First-principles data

Mg4Pt5Sn6 (space group Cm), neutral vacant Mg site (site 4 of 4), relative to the pure elements, supercell of 45 atoms
functional: HSE
remark: doubtful: it includes the strain energy of another functional's geometry
defect formation energy: 2.5 eV

Au3Sb2 (space group Ibam)
functional: GGA-PBEsol
ΔHf: 0.0 eV atom⁻¹

TiNi3Zn2(101) slab (space group P4/mmm), 10.5 Å slab
functional: DFT-LDA
electron work function: 4.0 eV

CoAl(11-20) slab (space group P3m1), 8.0 Å slab
functional: HSE03
DOS near EF (about ±0.2 eV): 0.263 states/eV per atom
degree of spin polarisation around EF: 17.30 %
maximum spin magnetic moment on a single atom: 2.045 μB